Relaxed structures from a DFT study of these cases:
- a Ge dangling bond (backed by two Ge and one O) with P in place of the Ge near the interface of GeO2 on Ge(001)
- a Ge dangling bond (backed by two Ge and one O) near the interface of GeO2 on Ge(001)

They can include metastable forms and reference structures, such as a clean host or a free molecule. Learned potentials proposed many of the starting structures, and made any amorphous part.

A periodic cell (Ge123H5O63P), relaxed in HSE06:
192
Lattice="11.3532 0 0 0 11.3532 0 0.4811 -0.3806 28.5721" pbc="T T T"
H 4.322 9.327 0.08
O 4.997 4.87 0.157
O 5.806 0.564 0.565
O 8.583 8.249 0.826
O 3.157 2.841 0.867
H 11.158 5.438 1.031
Ge 7.203 1.359 1.329
Ge 2.03 7.435 1.303
Ge 9.768 9.484 1.345
Ge 1.971 1.66 1.469
Ge 4.276 4.041 1.542
Ge 10.187 4.375 1.546
Ge 3.855 9.18 1.512
Ge 7.454 7.126 1.671
Ge 0.195 8.397 2.678
Ge 3.045 11.186 2.736
Ge 8.598 11.195 2.676
Ge 0.175 2.758 2.774
Ge 5.911 2.785 2.844
Ge 2.938 5.643 2.774
Ge 5.732 8.362 2.874
Ge 8.74 5.604 3.04
Ge 10.067 1.27 4.106
Ge 4.486 1.261 4.18
Ge 1.544 4.205 4.214
Ge 1.517 9.881 4.17
Ge 7.181 9.864 4.193
Ge 7.258 4.17 4.326
Ge 4.393 6.917 4.295
Ge 10.215 7.05 4.286
Ge 3.017 2.732 5.548
Ge 8.707 2.696 5.616
Ge 2.958 8.43 5.598
Ge 8.674 8.462 5.584
Ge 0.106 11.259 5.606
Ge 5.811 5.548 5.722
Ge 0.196 5.589 5.707
Ge 5.849 11.261 5.68
Ge 1.565 1.338 6.979
Ge 7.269 7.029 7.021
Ge 4.395 9.827 7.036
Ge 7.284 1.317 7.074
Ge 4.392 4.107 7.078
Ge 10.096 4.142 7.051
Ge 1.604 7.013 7.092
Ge 10.062 9.85 7.059
Ge 2.97 -0.083 8.41
Ge 8.661 5.587 8.428
Ge 8.675 -0.095 8.505
Ge 0.179 2.734 8.454
Ge 5.842 2.719 8.475
Ge 3.007 5.568 8.494
Ge 5.84 8.422 8.451
Ge 11.494 8.42 8.464
Ge 1.58 9.85 9.849
Ge 4.388 1.306 9.859
Ge 10.122 1.321 9.894
Ge 1.576 4.144 9.904
Ge 7.25 4.184 9.856
Ge 4.448 6.993 9.888
Ge 10.069 6.986 9.872
Ge 7.235 9.838 9.904
Ge 8.694 2.788 11.246
Ge 5.771 -0.109 11.291
Ge 11.541 -0.115 11.302
Ge 3.014 2.724 11.317
Ge 5.835 5.557 11.315
Ge 11.489 5.571 11.285
Ge 3.02 8.448 11.256
Ge 8.66 8.405 11.305
Ge 7.198 1.398 12.583
Ge 1.59 7.019 12.624
Ge 1.624 1.272 12.741
Ge 10.093 4.156 12.734
Ge 7.23 6.989 12.727
Ge 10.121 9.812 12.705
Ge 4.406 4.157 12.762
Ge 4.377 9.842 12.77
Ge 8.615 -0.03 13.908
Ge 11.567 2.716 14.098
Ge 2.935 5.617 14.098
Ge 8.683 5.611 14.135
Ge 0.238 8.376 14.124
Ge 5.783 8.385 14.149
Ge 5.848 2.722 14.153
Ge 2.986 -0.119 14.276
Ge 7.319 9.856 15.339
Ge 10.079 1.249 15.372
Ge 1.507 4.234 15.542
Ge 7.254 4.202 15.545
Ge 10.248 6.875 15.546
Ge 4.486 1.288 15.65
Ge 4.269 7.034 15.6
Ge 1.554 9.765 15.723
Ge 9.197 8.881 16.547
Ge 8.964 2.926 16.733
Ge 10.886 10.747 16.723
Ge 5.99 -0.223 16.91
Ge 3.27 3.082 16.888
Ge 5.621 5.469 16.868
P 11.315 5.299 17.042
O 10.188 4.18 17.197
Ge 2.929 8.36 17.271
O 4.489 4.243 17.473
H 6.869 0.621 17.835
O 6.361 6.427 18.169
O 8.447 8.777 18.16
O 8.538 2.244 18.3
O 10.829 0.101 18.363
O 2.539 2.454 18.373
Ge 4.661 9.708 18.39
O 2.071 7.304 18.491
O 10.649 7.362 19.338
O 3.923 11.054 19.268
O 6.758 3.926 19.548
O 5.503 8.731 19.613
O 1.101 9.577 19.561
Ge 6.344 7.212 19.732
Ge 0.946 7.847 19.728
Ge 9.21 8.328 19.655
Ge 8.262 3.055 19.811
Ge 11.136 10.679 19.885
Ge 2.63 2.961 20.033
O 9.654 4.024 20.18
O 3.859 4.173 20.243
O 1.129 3.734 20.428
O 7.943 7.442 20.432
O 9.768 9.76 20.495
Ge 5.508 4.409 20.694
Ge 3.986 0.226 20.914
O 5.63 6.131 20.917
O 11.682 0.53 20.98
O 2.937 1.599 21.068
O 8.036 1.914 21.103
O 5.622 0.679 21.318
Ge 10.985 3.848 21.295
O 1.235 7.468 21.41
O 3.519 10.246 21.92
Ge 6.585 1.907 22.078
O 5.881 3.506 22.139
O 10.94 5.306 22.201
O 10.702 2.608 22.473
Ge 11.336 0.998 22.619
O 5.687 8.407 22.585
Ge 0.44 6.687 22.769
O 10.179 -0.111 23.242
Ge 4.445 9.507 23.191
O 10.455 7.518 23.584
O 1.365 0.991 23.679
O 7.003 1.536 23.71
O 3.41 2.912 23.664
O 7.709 6.419 23.696
Ge 6.124 7.173 23.77
O 1.728 6.284 23.878
O 4.68 6.151 23.974
H 3.924 3.611 24.079
O 3.259 8.638 24.125
O 5.077 10.827 24.139
Ge 6.601 0.122 24.635
Ge 2.111 2.261 24.612
Ge 9.242 6.716 24.592
Ge 3.2 6.952 24.558
O 7.964 10.39 24.596
Ge 9.575 -0.289 24.875
O 0.937 3.516 24.882
O 10.027 5.253 25.14
O 6.049 8.228 25.172
O 10.455 9.779 25.635
H 9.575 1.005 25.664
Ge 11.227 4.312 25.992
O 8.733 7.627 26.007
O 2.792 1.557 26.054
O 6.449 0.677 26.283
O 3.085 6.711 26.285
Ge 7.103 8.014 26.526
O 1.686 10.242 26.481
O 10.372 3.025 26.821
Ge 11.544 9.469 26.929
O 0.494 7.761 26.963
Ge 2.667 0.177 27.093
O 0.863 5.118 27.195
O 6.415 6.614 27.293
Ge 1.75 6.627 27.437
O 4.212 10.793 27.44
O 6.901 9.457 27.484
Ge 5.949 10.944 27.542
O 8.097 4.334 27.703
Ge 9.354 3.229 28.239
O 1.808 0.653 28.534
Ge 6.946 5.424 28.458
O 10.852 9.926 28.469
O 8.629 1.656 28.568

A periodic cell (Ge123H5O63P, charge +1, net moment 1 μB), relaxed in HSE06:
192
Lattice="11.3532 0 0 0 11.3532 0 0.4811 -0.3806 28.5721" pbc="T T T"
O 8.147 2.036 -0.002
H 4.322 9.326 0.078
O 4.991 4.876 0.155
O 5.801 0.566 0.572
O 8.58 8.252 0.826
O 3.154 2.843 0.867
H 11.157 5.443 1.032
Ge 7.2 1.361 1.328
Ge 2.028 7.436 1.3
Ge 9.766 9.487 1.339
Ge 1.969 1.663 1.468
Ge 4.273 4.045 1.538
Ge 10.185 4.377 1.54
Ge 3.852 9.182 1.509
Ge 7.451 7.128 1.664
Ge 0.194 8.401 2.673
Ge 3.045 11.189 2.732
Ge 8.597 11.198 2.672
Ge 0.173 2.763 2.77
Ge 5.909 2.791 2.84
Ge 2.936 5.647 2.771
Ge 5.731 8.365 2.869
Ge 8.738 5.608 3.034
Ge 10.065 1.275 4.101
Ge 4.484 1.266 4.175
Ge 1.542 4.21 4.211
Ge 1.516 9.885 4.165
Ge 7.179 9.868 4.187
Ge 7.256 4.176 4.321
Ge 4.391 6.921 4.291
Ge 10.213 7.055 4.279
Ge 3.015 2.737 5.541
Ge 8.704 2.701 5.61
Ge 2.956 8.434 5.592
Ge 8.672 8.466 5.576
Ge 0.105 11.265 5.6
Ge 0.192 5.594 5.702
Ge 5.809 5.554 5.717
Ge 5.848 11.266 5.674
Ge 1.565 1.344 6.973
Ge 10.093 4.148 7.046
Ge 7.267 7.036 7.014
Ge 4.393 9.833 7.03
Ge 7.281 1.323 7.067
Ge 4.389 4.112 7.071
Ge 1.601 7.02 7.085
Ge 10.059 9.857 7.051
Ge 2.969 -0.076 8.405
Ge 0.178 2.74 8.445
Ge 8.659 5.595 8.42
Ge 5.84 8.428 8.444
Ge 8.671 -0.09 8.497
Ge 5.838 2.724 8.468
Ge 3.003 5.573 8.485
Ge 11.491 8.428 8.456
Ge 7.245 4.192 9.846
Ge 1.578 9.858 9.842
Ge 4.389 1.311 9.855
Ge 10.119 1.327 9.882
Ge 1.575 4.149 9.896
Ge 4.443 7.001 9.876
Ge 10.066 6.996 9.863
Ge 7.231 9.846 9.898
Ge 8.686 2.79 11.232
Ge 3.022 8.459 11.247
Ge 5.769 -0.103 11.289
Ge 11.535 -0.107 11.292
Ge 3.012 2.731 11.31
Ge 5.827 5.563 11.302
Ge 11.488 5.58 11.271
Ge 8.66 8.415 11.298
Ge 7.199 1.404 12.58
Ge 1.588 7.027 12.61
Ge 1.628 1.27 12.731
Ge 10.091 4.164 12.712
Ge 7.212 7.009 12.709
Ge 10.113 9.829 12.702
Ge 4.408 4.16 12.756
Ge 4.374 9.85 12.769
Ge 8.609 -0.018 13.917
Ge 11.537 2.7 14.074
Ge 8.642 5.587 14.098
Ge 2.955 5.651 14.082
Ge 0.264 8.413 14.107
Ge 5.777 8.395 14.15
Ge 5.848 2.723 14.151
Ge 2.978 -0.118 14.28
Ge 7.291 9.884 15.345
Ge 10.08 1.253 15.394
Ge 1.595 4.16 15.486
Ge 10.145 6.983 15.461
Ge 4.498 1.276 15.644
Ge 7.24 4.213 15.557
Ge 4.273 7.047 15.608
Ge 1.561 9.766 15.748
Ge 9.168 8.954 16.573
Ge 8.945 2.928 16.742
P 11.268 5.302 16.724
Ge 10.906 10.764 16.756
Ge 5.967 -0.226 16.938
Ge 3.317 3.046 16.922
Ge 5.616 5.484 16.881
O 10.214 4.238 17.156
Ge 2.921 8.336 17.289
O 4.487 4.254 17.483
H 6.849 0.62 17.859
O 6.349 6.446 18.172
O 8.444 8.754 18.175
O 8.556 2.274 18.315
O 10.827 0.09 18.401
O 2.551 2.436 18.383
O 2.038 7.227 18.444
Ge 4.64 9.701 18.425
O 10.647 7.287 19.277
O 3.904 11.053 19.285
O 1.099 9.51 19.483
O 6.761 3.947 19.554
O 5.514 8.739 19.631
Ge 6.339 7.21 19.749
Ge 0.935 7.786 19.703
Ge 9.225 8.266 19.653
Ge 8.259 3.076 19.835
Ge 11.165 10.622 19.899
Ge 2.63 2.959 20.046
O 9.662 4.036 20.175
O 3.862 4.166 20.234
O 1.121 3.742 20.379
O 7.949 7.399 20.43
O 9.813 9.677 20.504
Ge 5.504 4.411 20.707
Ge 3.979 0.23 20.936
O 5.605 6.134 20.92
O 0.402 0.429 21.01
O 2.926 1.603 21.086
O 8.031 1.921 21.108
O 5.617 0.697 21.302
Ge 10.996 3.835 21.289
O 1.212 7.441 21.388
O 3.522 10.24 21.928
Ge 6.582 1.907 22.09
O 5.882 3.51 22.148
O 10.956 5.274 22.22
O 10.721 2.558 22.418
Ge 11.364 0.958 22.623
O 5.688 8.403 22.588
Ge 0.44 6.672 22.776
O 10.181 -0.127 23.239
Ge 4.451 9.504 23.202
O 10.453 7.507 23.574
O 1.379 0.977 23.694
O 7.007 1.536 23.716
O 3.409 2.916 23.676
O 7.71 6.419 23.698
Ge 6.127 7.175 23.781
O 1.739 6.284 23.87
O 4.686 6.152 23.983
H 3.936 3.595 24.108
O 3.262 8.639 24.134
O 5.083 10.837 24.129
Ge 6.606 0.12 24.644
Ge 2.111 2.26 24.624
Ge 9.241 6.715 24.597
Ge 3.207 6.952 24.565
O 7.968 10.389 24.599
Ge 9.583 -0.297 24.876
O 0.919 3.505 24.869
O 10.029 5.254 25.142
O 6.053 8.239 25.174
O 10.461 9.767 25.63
H 9.589 0.999 25.662
Ge 11.226 4.306 25.992
O 8.734 7.63 26.008
O 2.786 1.566 26.072
O 6.451 0.678 26.289
O 3.087 6.71 26.29
Ge 7.106 8.02 26.53
O 1.688 10.24 26.481
O 10.37 3.022 26.822
Ge 11.547 9.464 26.928
O 0.493 7.755 26.969
Ge 2.665 0.176 27.098
O 0.872 5.108 27.19
O 6.414 6.617 27.287
Ge 1.749 6.621 27.437
O 4.212 10.794 27.442
O 6.902 9.46 27.492
Ge 5.948 10.946 27.547
O 8.093 4.333 27.7
Ge 9.349 3.228 28.236
O 1.805 0.644 28.541
Ge 6.942 5.426 28.451
O 10.849 9.927 28.465

A periodic cell (Ge123H5O63P, charge +2), relaxed in HSE06:
192
Lattice="11.3532 0 0 0 11.3532 0 0.4811 -0.3806 28.5721" pbc="T T T"
O 4.998 4.862 0.14
H 4.335 9.306 0.051
O 5.81 0.546 0.559
O 8.582 8.246 0.818
O 3.156 2.837 0.864
H 11.168 5.437 1.02
Ge 7.203 1.355 1.292
Ge 2.024 7.42 1.257
Ge 9.769 9.483 1.308
Ge 1.965 1.653 1.439
Ge 4.278 4.038 1.517
Ge 10.184 4.371 1.5
Ge 3.853 9.164 1.476
Ge 7.451 7.113 1.632
Ge 0.166 2.759 2.749
Ge 0.202 8.388 2.655
Ge 3.051 11.173 2.709
Ge 8.603 11.197 2.66
Ge 5.915 2.777 2.832
Ge 2.932 5.651 2.759
Ge 5.733 8.358 2.849
Ge 8.741 5.593 3.011
Ge 4.486 1.252 4.145
Ge 10.069 1.269 4.08
Ge 1.519 9.876 4.138
Ge 1.543 4.199 4.179
Ge 10.212 7.044 4.247
Ge 7.181 9.863 4.155
Ge 7.26 4.168 4.3
Ge 4.398 6.915 4.269
Ge 3.017 2.729 5.537
Ge 8.71 2.692 5.609
Ge 2.957 8.428 5.587
Ge 8.674 8.457 5.571
Ge 0.11 11.256 5.591
Ge 5.813 5.547 5.711
Ge 0.198 5.591 5.693
Ge 5.85 11.253 5.67
Ge 1.566 1.334 6.957
Ge 10.103 4.143 7.026
Ge 7.27 7.026 7.001
Ge 4.396 9.824 7.015
Ge 10.062 9.851 7.031
Ge 7.282 1.313 7.05
Ge 4.393 4.106 7.055
Ge 1.605 7.011 7.069
Ge 2.971 -0.084 8.412
Ge 8.668 5.588 8.428
Ge 8.677 -0.1 8.505
Ge 0.181 2.73 8.453
Ge 5.841 2.719 8.476
Ge 3.008 5.565 8.494
Ge 5.842 8.418 8.451
Ge 11.493 8.423 8.462
Ge 4.388 1.307 9.849
Ge 7.252 4.185 9.842
Ge 1.578 9.85 9.837
Ge 10.122 1.32 9.881
Ge 1.577 4.141 9.891
Ge 4.446 6.994 9.876
Ge 10.072 6.991 9.859
Ge 7.237 9.835 9.892
Ge 5.773 -0.107 11.3
Ge 11.54 -0.115 11.314
Ge 3.011 2.722 11.331
Ge 8.692 2.789 11.258
Ge 5.838 5.56 11.323
Ge 11.494 5.573 11.294
Ge 3.018 8.448 11.269
Ge 8.662 8.405 11.318
Ge 7.202 1.394 12.584
Ge 1.592 7.018 12.626
Ge 1.622 1.267 12.743
Ge 10.096 4.159 12.73
Ge 7.231 6.991 12.728
Ge 10.129 9.804 12.707
Ge 4.41 4.159 12.758
Ge 4.377 9.846 12.768
Ge 8.616 -0.035 13.929
Ge 11.567 2.722 14.118
Ge 2.94 5.616 14.121
Ge 0.244 8.371 14.147
Ge 5.848 2.72 14.171
Ge 8.688 5.615 14.155
Ge 5.781 8.386 14.166
Ge 2.987 -0.117 14.297
Ge 10.08 1.252 15.377
Ge 7.309 9.858 15.353
Ge 7.251 4.208 15.546
Ge 1.501 4.244 15.555
Ge 10.25 6.879 15.565
Ge 4.261 7.05 15.608
Ge 4.491 1.286 15.661
Ge 1.557 9.767 15.731
Ge 9.189 8.886 16.568
Ge 10.882 10.753 16.742
Ge 8.949 2.918 16.754
Ge 5.987 -0.223 16.935
Ge 3.265 3.082 16.908
Ge 5.622 5.482 16.893
P 11.303 5.291 17.08
O 10.177 4.174 17.182
Ge 2.926 8.367 17.305
O 4.488 4.25 17.458
H 6.876 0.629 17.842
O 6.343 6.453 18.179
O 8.443 8.774 18.172
O 8.513 2.24 18.308
O 10.827 0.107 18.369
O 2.534 2.458 18.381
Ge 4.659 9.717 18.426
O 2.053 7.298 18.482
O 10.644 7.362 19.327
O 3.924 11.075 19.273
O 1.094 9.574 19.535
O 6.773 3.953 19.557
O 5.505 8.741 19.635
Ge 0.936 7.847 19.735
Ge 9.21 8.325 19.671
Ge 8.263 3.061 19.827
Ge 6.34 7.218 19.76
Ge 11.14 10.68 19.895
Ge 2.631 2.971 20.048
O 9.678 4.008 20.151
O 3.878 4.167 20.22
O 1.14 3.764 20.426
O 7.944 7.438 20.443
O 9.772 9.758 20.5
Ge 5.515 4.412 20.708
Ge 3.982 0.241 20.928
O 5.62 6.135 20.932
O 11.687 0.533 20.98
O 2.921 1.605 21.077
O 8.038 1.921 21.114
O 5.619 0.696 21.313
Ge 10.992 3.855 21.293
O 1.231 7.48 21.412
O 3.515 10.248 21.913
Ge 6.586 1.911 22.09
O 5.886 3.512 22.151
O 10.921 5.324 22.178
O 10.716 2.618 22.471
Ge 11.331 1.001 22.62
O 5.679 8.406 22.571
Ge 0.43 6.691 22.767
O 10.159 -0.103 23.226
Ge 4.439 9.505 23.184
O 10.447 7.524 23.579
O 1.354 0.977 23.686
O 7.007 1.532 23.717
O 3.428 2.885 23.655
O 7.7 6.416 23.685
Ge 6.116 7.17 23.753
O 1.715 6.281 23.876
O 4.673 6.147 23.961
H 3.941 3.583 24.072
O 3.25 8.636 24.115
O 5.068 10.825 24.135
Ge 3.196 6.949 24.538
Ge 6.595 0.114 24.629
Ge 2.118 2.251 24.599
Ge 9.233 6.713 24.576
O 7.956 10.379 24.599
Ge 9.567 -0.294 24.86
O 0.959 3.524 24.86
O 10.024 5.25 25.122
O 6.038 8.227 25.155
O 10.459 9.771 25.608
H 9.57 0.992 25.661
Ge 11.229 4.305 25.955
O 8.726 7.615 26.001
O 2.785 1.55 26.051
O 6.44 0.672 26.279
O 3.077 6.715 26.271
Ge 7.096 8.013 26.502
O 1.698 10.209 26.481
O 10.377 3.012 26.786
Ge 11.538 9.463 26.904
O 0.465 7.751 26.986
Ge 2.663 0.164 27.073
O 0.85 5.105 27.183
O 6.397 6.616 27.275
Ge 1.732 6.614 27.397
O 6.888 9.443 27.483
O 4.204 10.793 27.468
Ge 5.943 10.933 27.527
O 8.091 4.322 27.668
Ge 9.353 3.221 28.189
Ge 6.943 5.417 28.412
O 10.84 9.934 28.446
O 1.798 0.643 28.517
O 8.634 1.651 28.547
